- rhombohedral Mg7Se5Te2 (space group R3m): r2SCAN volume 28.2 Å³ per atom
- TiPt2S2Se4 (space group P3m1), at 0.5 GPa: HSE06+D3(BJ) volume 19.0 Å³ per atom